Computed values

Within DFT-r2SCAN, RuGe2 (C2/m) is found to have a total solar absorptance of an opaque surface of 52 %, a visible light transmittance of a 10 nm film of 20 %, a hyperbolic window width of 0.00 eV and an avg. Im ε_inter for λ from 800 to 2500 nm of 9.3. Within DFT-r2SCAN, rhombohedral Sr2Pd6AlAs (R-3m) is found to have a total solar absorptance of an opaque surface of 45 %, a visible light transmittance of a 10 nm film of 29 %, a hyperbolic window width of 0.00 eV and an avg. Im ε_inter for λ from 800 to 2500 nm of 36.